Simulation summary

Formula; Symmetry; System; Theory; Remark; Mean atomic volume [Å³/atom]
Sr4In2C; I41/amd; -; GGA-PBEsol; -; 31
Mg2PdAl; P4/mmm; -2.4% uniaxial strain parallel to [100]; LDA; -; 16
CoPtNi6; P-6m2; -; EAM (force field); -; 11
WN2; R-3m; -; r²SCAN; -; 10
Fe3Co4Ga; P4/mmm; -; GGA-PBEsol; -; 11
Sr2ZrSnO6; C2/m; -; SevenNet-0 (machine-learned potential); -; 14
B2 PdAl; Pm-3m; -0.5% uniaxial strain along [111]; EAM (force field); -; 16
MnFe7; Fm-3m; -; GGA-PBEsol; doubtful; 10